Calculated properties

HSE06 ΔSCF on r²SCAN+rVV10 geometries predicts that a surface O atom (bonded to H and Si, and to Zr of the adsorbate; 0.1 Å above the adsorbate-free surface's top heavy atom; one of 2 alike) beside intact adsorbed ZrF4 on low-cristobalite SiO2 (101) facet terminated by single silanols at 4.9/nm² (coverage 0.61 per nm²) (remark: its lab check passed, but had no case like this) has a core-level O 1s binding energy (from the vacuum level of the adsorbate-free surface, calibrated to one measured line) of 539.65 eV and a core-level O 1s binding-energy shift (relative to the substrate's own line) of 1.70 eV. HSE06 on r²SCAN geometries gives the intrinsic stacking fault on (111) in GaAs in F-43m (under 2% tensile biaxial strain in the plane) (remark: not checked against measurements) a fault energy of 57.6 mJ/m². r²SCAN-D4//ωB97X-D3(BJ) predicts that the abstraction reaction WCl5 + CH3 → WCl4 + CH3Cl in the gas phase (remark: the same calculation in ωB97M-V missed its lab check on transition metals' reaction enthalpies; strong spin-orbit coupling is left out) has a reaction enthalpy at 298 K of -64.2 kJ/mol. r²SCAN+rVV10 predicts that an unsupported (110) nanosheet comprising 5 cationic layers of orthorhombic Pca21-Hf0.5Zr0.5O2 (polar axis c, Hf and Zr in alternate planes, bare) (remark: not checked against measurements) has an effective coordination number in cation layer 1 (counted from the face with the higher vacuum level) of 4.3, an effective coordination number in cation layer 2 (counted from the face with the higher vacuum level) of 6.6, an effective coordination number in cation layer 3 (counted from the face with the higher vacuum level) of 6.8, an effective coordination number in cation layer 4 (counted from the face with the higher vacuum level) of 6.6 and an effective coordination number in cation layer 5 (counted from the face with the higher vacuum level) of 5.3. PBE0-D3(BJ)//ωB97X-D3(BJ) predicts that the gas-phase ion-pair formation e⁻ + Ru(CO)3(CNMe) → Ru(CO)2(CNMe)⁻ + CO⁺ + e⁻ (CNMe: methyl isocyanide) (remark: not checked against measurements) has a thermochemical threshold energy at 0 K of 14.62 eV. optB88-vdW//rev-vdW-DF2 gives the dissociation of adsorbed CH3CH2CH2CH2 into adsorbed CH3CH2CH2CH and H on the N/Ti-terminated TiN(100) surface (remark: not checked against measurements) a reaction energy (each species adsorbed separately) of 1.42 eV. HISS gives an N dangling bond (backed by three Ga) with S in place of the N near the interface of Al2SiO5 on GaN(0001) (1.2 Å into the GaN from interface 2, the N face, (000-1), of GaN against Al2SiO5) (remark: one site in one model; the same calculation in HSE06 missed its lab check) a transition level above valence band of GaN (+1/0) of 1.54 eV. r²SCAN gives H diffusing interstitially in bixbyite Y2O3 (path: the lowest for long-range travel, charge +1) (remark: not checked against measurements) a migration barrier of 0.92 eV, a migration volume (positive if pressure raises the barrier) of 0.7 Å³, a slope of the migration barrier with tensile biaxial strain in the (001) plane (minimum over orientations) of -97 meV/%, a slope of the migration barrier with tensile biaxial strain in the (001) plane (maximum over orientations) of 51 meV/%, a slope of the migration barrier with tensile strain under uniaxial stress along [110] (minimum over orientations) of -80 meV/% and a slope of the migration barrier with tensile strain under uniaxial stress along [110] (maximum over orientations) of 27 meV/%. ωB97M-V//ωB97X-D3(BJ) gives the gas-phase dissociation AlMe2(iBu) → AlMe(iBu) + CH3 (remark: not checked against measurements) a bond dissociation energy at 0 K of 3.64 eV. one-shot HSE06 on r²SCAN+rVV10 orbitals and geometries gives a freestanding anatase (I41/amd) TiO2 (001) slab with 4 cation layers (bare) (remark: not checked against measurements; the k-mesh can miss a band edge) an ionisation energy (mean of both faces) of 7.50 eV. rev-vdW-DF2 predicts that Cl_Ti in Al3Ti(110) (Al-terminated, site depth 1.3 Å) (Cl relaxes off the site) (remark: metastable, as the impurity lies lower away from the site) has a height of Cl above the clean surface's top atoms of 0.67 Å, a displacement of Cl from the lattice site of 2.37 Å, a distance from Cl to the nearest Al of 2.35 Å, a Bader charge of Cl of -0.92 e and a largest displacement of a host atom of 0.61 Å. PBE0-D3(BJ)/SMD//B3LYP-D4 gives Ge–O bond cleavage in GeCl2(OH)-OGeH3 (a cluster model of GeO2) by HF2⁻ in aqueous solution (3 further explicit waters, etchant at 1 mol/L, associative path) (remark: this method missed its lab check) a Gibbs energy of the reactant complex relative to the separated reactants (25 °C) of 16.7 kJ/mol, a Gibbs energy of the first transition state relative to the separated reactants (Ge-F forms, 25 °C) of 40.3 kJ/mol, a Gibbs energy of the first intermediate relative to the separated reactants (adduct, 25 °C) of 1.8 kJ/mol, a Gibbs energy of the second transition state relative to the separated reactants (Ge-F forms and 3 H transfers, 25 °C) of 38.1 kJ/mol, a Gibbs energy of the second intermediate relative to the separated reactants (adduct, 25 °C) of 0.0 kJ/mol and a Gibbs energy of the third transition state relative to the separated reactants (Ge-O breaks, 25 °C) of 26.6 kJ/mol. r²SCAN with HSE06 band edges + a polaron self-interaction correction predicts that substitutional Zn on the Ga site in corundum-type Ga2O3 (remark: may be too deep; the host's gap may be too narrow; the carriers probably lie mostly on the host's atoms; this method missed its lab check) has a transition level above valence band (0/-1) of 1.43 eV and a transition level below conduction band (0/-1) of 3.21 eV. As measured, Ga2O3 (β, C2/m) has a defect level above the valence band of 0.79 eV (film, for Zn, deep acceptor, Zn on Ga site, Mg-Zn co-doped, optical absorption). r²SCAN with HSE06 band edges + a polaron self-interaction correction gives substitutional Na on the Al site in YAG (Y3Al5O12) in Ia-3d, no. 230 (on the 16a site with 6 O neighbours at a mean 1.92 Å) (remark: a lower state may be missing; a charge may not be stable; such peaks were too low in GaN) an emission peak if radiative (electron capture at charge -1) of 3.18 eV. r²SCAN+rVV10 predicts that t-phase HfO2 (P42/nmc) with 18.8% Cr (cation-site basis) and 4.69% compensating O vacancies (O-site basis) (stress-free, one quasi-random Hf26Cr6O61 cell) (remark: not checked against measurements; the tetragonal cell is distorted, and is tetragonal only on average) has a Hill bulk modulus of 196 GPa and a Hill shear modulus of 82 GPa. r²SCAN predicts that the recoil ejection of Cl from the surface of initially clean Ru(0001) with 1.3 Cl atoms added per nm² (kick along the outward normal to the Cl atom, which has 3 Cl-Ru bonds to the surface and is outermost, 0.76 nm² cell at 0 K) has a mean length of its Cl-Ru bonds to the surface (before the kick) of 2.49 Å, a Bader charge of the kicked Cl (before the kick) of -0.47 e and a mean Bader charge of the Ru bonded to it (before the kick) of 0.07 e. optB88-vdW//rev-vdW-DF2 predicts that IrO on Ir(211) (remark: the same calculation in rev-vdW-DF2 missed its lab check) has a formation energy (against Ir(s), H2O(g) and H2(g)) of 0.15 eV. r²SCAN gives the 16 O atoms (those within 4 Å of the defect) at an O vacancy holding one H (charge +1; as H on metal; the missing O was bonded to 1 In, 1 Ga and 2 Zn; nearest metals Ga at 2.0 Å, Zn at 2.2 Å, Zn at 2.4 Å, In at 3.0 Å and Ga at 3.1 Å) in amorphous InGaZnO4 (remark: not checked against measurements; a learned potential made the glass; without the cell's charged background, about 0.2 eV higher per unit of positive charge) a mean initial-state O 1s binding-energy shift (relative to the same atoms without the defect) of 0.12 eV. LAK with a full core hole on r²SCAN geometries gives an O atom (neighbours In at 2.10 Å (which has 5 O), In at 2.19 Å (5 O), In at 2.20 Å (6 O), In at 2.22 Å (6 O)) in a-InGaZnO (In:Ga:Zn = 3:1:2) (defect-free, quenched sample 1, 1 eV broadening, energy scale calibrated to ZnO's measured peak) (remark: such values missed their lab check; a learned potential made the glass) an onset of the O K-edge absorption (where the cross-section reaches 0.25 Mb) of 531.63 eV, a centroid of the O K-edge absorption (over 528 to 548 eV) of 538.42 eV, a peak energy of the O K-edge absorption (1st of 3 peaks) of 533.3 eV, a peak energy of the O K-edge absorption (2nd of 3 peaks) of 539.1 eV and a peak energy of the O K-edge absorption (3rd of 3 peaks) of 546.9 eV. r²SCAN-D4//ωB97X-D3(BJ) gives the PF3⁻ + Ru(CO) fragmentation channel in DEA to gaseous Ru(CO)(PF3) (remark: not checked against measurements; a ground state's spin is unsure) a thermochemical threshold energy at 0 K of 2.01 eV. r²SCAN-D4//ωB97X-D3(BJ) predicts that the gas-phase dissociation HfHCl → HfCl + H (remark: not checked against measurements) has a bond dissociation energy at 0 K of 3.01 eV. RPBE//r²SCAN+rVV10 predicts that the reaction Ni* + 2 F* + CH4(g) → Ni vacancy + NiF(CH3)(g) + HF(g) at a top Ni atom (originally bonded to 5 F) on NiF2(110) surface (1.20 nm² cell) (remark: r2SCAN+rVV10 missed its lab check on which materials etch) has an overall reaction energy per atom removed of 3.96 eV. HSE predicts that the P21/c monoclinic phase of ZrO2 with La dopants at 18.8% of cation sites and charge-neutralizing O vacancies at 4.69% of sites (stress-free, one quasi-random Zr26La6O61 cell) (remark: not checked against measurements) has a mean optical permittivity of 4.35. scalar-relativistic LDA predicts that a pair of neutral Li and Nb atoms in vacuum (lowest electronic state found, head-on collision, by centre-of-mass energy) (remark: not checked against measurements) has a distance of closest approach (at 1000 eV) of 0.3132 Å and a distance of closest approach (at 3000 eV) of 0.1802 Å. DD-PBE0 on HSE06 geometries predicts that P on Si's site in HfSiO4 in I41/amd (charge 0, spin 1/2, about C2 symmetry, nucleus: Si with 4 O at 1.62 to 1.63 Å, 5.5 Å from the atom with the most spin, mean of 2 alike) (remark: this charge is never the stable one; the isotropic part lacks core polarization) has an isotropic ²⁹Si hyperfine coupling a of -1.50 MHz and an axial ²⁹Si hyperfine coupling b (A∥ = a + 2b) of -0.20 MHz. rev-vdW-DF2 gives the reaction NiCp(NO)(g) + 2/3 Si3H8(g) → NiSi2(s) + 1/3 CpH(g) + 2/3 C2H2(g) + HCN(g) + CO(g) + 3 H2(g) (remark: this method missed its lab check, putting depositions too far uphill) an electronic reaction energy of 0.23 eV, a reaction free energy with each gas at 1 bar (200 °C) of -2.78 eV, a reaction free energy with each gas at 1 bar (300 °C) of -3.33 eV and a reaction free energy with each gas at 1 bar (400 °C) of -3.89 eV. PBE0-D3(BJ)//ωB97X-D3(BJ) predicts that the dipolar dissociation (DD) channel e + MoH2F → F⁻ + [MoH2]⁺ + e (gas phase, rearranged cation) (remark: not checked against measurements) has a thermochemical threshold energy at 0 K of 8.95 eV. GGA-PBEsol predicts that antipolar orthorhombic (Pbca) HfO2 with Mo on 12.5% of the cation sites and compensating vacancies on 6.25% of the cation sites (stress-free, one quasi-random Hf26Mo4O64 cell) (remark: not checked against measurements) has a shortest edge of the pseudocubic cell of 4.948 Å, a middle edge of the pseudocubic cell of 5.038 Å and a longest edge of the pseudocubic cell of 5.201 Å. r²SCAN+rVV10 gives one Y atom on suspended single-layer 1H-MoSe2 with two vertically aligned Se vacancies, one per face (where it lands, in a periodic sheet of 79 atoms) a highest filled level relative to the vacuum (on the atom's side) of -4.60 eV and a lowest empty level relative to the vacuum (on the atom's side) of -3.98 eV. optB88-vdW//rev-vdW-DF2 gives the reaction CH3CH(CH)NC(CH3)O* + O* → CH3CH(C)NC(CH3)O* + OH* on the Co(0001) surface (remark: not checked against measurements) a reaction energy (each species adsorbed separately) of 0.20 eV. PBEsol on r²SCAN geometries gives slip by 1/3[-12-10] on (10-10) in GaN in P63mc (between atomic planes 1.84 Å apart, with 10×10²⁰ free electrons per cm³) (remark: not checked against measurements) a unstable stacking fault energy (relaxed only along the normal) of 2299 mJ/m². RPBE on rescaled rev-vdW-DF2 geometries gives Ni-doped Ta(110) (one substitutional dopant, site 2.2 Å below the surface) (remark: the same calculation in rev-vdW-DF2 missed its lab check on pure metals) a substitution energy (Ni taken from ferromagnetic solid Ni, Ta returned to solid Ta) of 0.31 eV and a segregation energy (from the like site 4.6 Å deep, negative if this site is favored) of 0.32 eV.